DFT results

Compound & Space group & Method & Cohesive energy correction ΔE_coh from AFQMC [eV per atom] \\
\hline
In2GeTe & I-42d & AFQMC on cohesion (against r2SCAN+rVV10) & -0.08 \\
NaCaAsO₄ & Cmcm & AFQMC on cohesion (against r2SCAN) & -0.01 \\
lithium boron nitride & P4₂/mnm & AFQMC on cohesion (against r2SCAN) & 0.01 \\
CaSi₇P₁₀ & P1 & AFQMC on cohesion (against r2SCAN) & 0.11 \\
BaSi₆N₈ & Imm2 & AFQMC on cohesion (against r2SCAN) & 0.06 \\
LiMgN & F-43m & AFQMC on cohesion (against r2SCAN) & -0.01 \\
NaTl2InF6 & Fm-3m & AFQMC on cohesion (against r2SCAN) & 0.02 \\
Cu2GaAlS4 & I-4 & AFQMC on cohesion (against r2SCAN) & 0.04 \\